Calculated properties

r2SCAN meta-GGA predicts that a (101) slab of tetragonal Ni5Cu (space group P4/mmm) (4.8 Å film) has a density of states N(E) averaged over approximately EF ± 0.2 eV of 0.729 states/eV per atom, a spin polarisation of the electronic states near the Fermi level of -55.37 % and a largest local magnetic moment (spin contribution) of 0.923 μ_B.
DFT (PBEsol) predicts that a Ga_Al center (site 1 of 2) in rhombohedral InAl2BP4 (space group R3m) (1 in 8) has a substitutional energy of 0.4 eV.
optB86b-vdW gives the (010) surface of Cd2HgTe3 (space group Imm2) (6.9 Å film) an EA of 4.1 eV.
HISS gives a Ca_Ga center (site 2 of 2) in monoclinic SrGa4O7 (space group C2/c) (1 in 8) (remark: doubtful) a calculated widest band gap in the vicinity of the Fermi level of 3.064 eV.
SevenNet-0 (machine-learned potential) gives Ge substituting for P in Mg2Si2PAs3 (space group C2) (1 in 4) a substitutional energy of 1.3 eV.
mBEEF gives a Ti_Zr center (site 3 of 3) in monoclinic Zr5C3N2 (space group C2/m) (1 in 15) (remark: doubtful: it includes the strain energy of another functional's geometry) a substitutional energy of 0.6 eV.
PBEsol+SOC gives a Pd_Cu center in chalcopyrite CuBSe2 (space group I-42d) (25% Pd) (remark: doubtful) a net μ_spin per cell of 0.249 μ_B, a largest local magnetic moment (spin contribution) of 0.091 μ_B and a largest orbital moment magnitude on any atom of 0.021 μ_B.
DFT-LDA gives Cl substituting for O (next to 1 Nb) in ZrNbO4F (space group P2221) (1 in 16) (remark: doubtful: it includes the strain energy of another functional's geometry) a substitutional energy of 2.5 eV.
r²SCAN+rVV10 gives a Vac_Fe× center (site 1 of 3) in rhombohedral ScHf2Fe9 (space group R-3m) (36-atom cell, from the pure elements) (remark: doubtful: it includes the strain energy of another functional's geometry) a formation energy E_f of 3.0 eV.
DFT-LDA predicts that a N_Ge center (site 2 of 7) in rhombohedral SnGe11 (space group R3) (1 in 44) (remark: doubtful: it includes the strain energy of another functional's geometry) has a substitutional energy of 1.7 eV.
AM05 predicts that the (11-20) surface of KCdBiCl6 (space group P312) (10.4 Å film) has an EA of 3.8 eV.
PBEsol+DMFT gives a (11-20) slab of trigonal SrRuFeO6 (space group P312) (10.1 Å film) a long-time d-shell moment in the paramagnet (maximum over sites) of 3.649 μ_B and an instantaneous d-shell moment (maximum over sites) of 3.789 μ_B.
rev-vdW-DF2 gives a sheet of GeSbSe (space group C2/m) (1 layer) a valence band maximum below the vacuum level of 4.7 eV.
r²SCAN+D3(BJ) gives tetragonal Nb2In5 (space group P4/mbm) a density of states N(E) averaged over approximately EF ± 0.4 eV of 0.404 states/eV per atom.
HSE06 hybrid DFT predicts that a (100) slab of monoclinic Mn3Fe4 (space group C2/m) (8.0 Å film) (remark: doubtful) has a WF of 4.0 eV.
r²SCAN-L gives tetragonal BaRhPdSb2 (space group P4/nmm) (remark: doubtful: it includes the strain energy of another functional's geometry) a ΔHf of -0.8 eV atom⁻¹.
DFT-LDA predicts that orthorhombic ordered CaAl1.5Ga2.5 (space group C222) has a density of states N(E) averaged over approximately EF ± 0.4 eV of 0.300 states/eV per atom.
DFT-LDA predicts that a (100) slab of tetragonal Zr3Se (space group I-4) (11.0 Å film) has a density of states N(E) averaged over approximately EF ± 0.2 eV of 1.127 states/eV per atom.
r²SCAN+SOC predicts that a (100) slab of orthorhombic In3SbTe2 (space group Immm) (6.5 Å film) has a WF of 4.4 eV.
r²SCAN+SOC predicts that a Zr_Hf center in trigonal HfNb3V2N6 (space group P3m1) (1 in 4) (remark: doubtful: it includes the strain energy of another functional's geometry) has a substitutional energy of 0.0 eV.
DFT (PBEsol) predicts that tetragonal TaNb6 (space group I4/mmm) has a lowest zone-center optical phonon frequency (negative if imaginary) of 27.69 1/cm.
r²SCANh gives a Ti_Cu center in chalcopyrite CuInTe2 (1 in 8) (remark: doubtful: the moment doesn't fit the electron count, so bands are partly filled on this k-mesh) a calculated widest band gap in the vicinity of the Fermi level of 0.731 eV, a calculated E_gap (HOMO-LUMO) of 0.000 eV, a net μ_spin per cell of 2 μ_B and a largest local magnetic moment (spin contribution) of 1.523 μ_B. Experiment gives undoped CuInTe2 (chalcopyrite, I-42d) a band gap of 0.95 eV (298 K).
DFT (PBEsol) predicts that a (110) slab of tetragonal CrMn2Si (space group P4/mmm) (3.9 Å film) (remark: doubtful) has a spin polarisation of the electronic states near the Fermi level of -48.31 % and a largest local magnetic moment (spin contribution) of 1.918 μ_B.
DFT (PBEsol) predicts that a (001) slab of orthorhombic ScNiAl2 (space group Cmcm) (13.3 Å film) has a WF of 4.0 eV.
HSE06 hybrid DFT predicts that hexagonal Na3Sr3P2Sb (space group P-62m) has a ΔHf of -0.9 eV atom⁻¹.
HSE06 hybrid DFT gives triclinic KRbAl2As2O (space group P-1) a ΔHf of -1.2 eV atom⁻¹.
r²SCAN+SOC predicts that a Zr_Sc center (site 2 of 2) in orthorhombic MgSc4In3 (space group Pmma) (1 in 16) has a density of states N(E) averaged over approximately EF ± 0.4 eV of 0.737 states/eV per atom.
EAM (force field) gives a (010) slab of orthorhombic TaW3Mo4 (space group Immm) (11.2 Å film) an E_surf of 2.3 J/m².
DFT (PBEsol) predicts that a Vac_Si× center (site 1 of 7) in monoclinic ordered Ge0.125Si0.875 (space group C2/m) (48-atom cell, Ge-rich) has a formation energy E_f of 3.3 eV.
r2SCAN meta-GGA predicts that tetragonal NbAuAl2 (space group P4/mmm) has a density of states N(E) averaged over approximately EF ± 0.4 eV of 0.329 states/eV per atom.
HSE06 hybrid DFT gives a Sb_Ge center in orthorhombic ordered Ge0.25Si0.75 (space group Pmm2) (1 in 8) a calculated widest band gap in the vicinity of the Fermi level of 0.517 eV and a calculated E_gap (HOMO-LUMO) of 0.000 eV.
r²SCAN+rVV10 gives a Ga_Sn center (site 1 of 3) in trigonal Sn3PtS4Se4 (space group P3m1) (1 in 9) a calculated widest band gap in the vicinity of the Fermi level of 0.452 eV and a calculated E_gap (HOMO-LUMO) of 0.000 eV.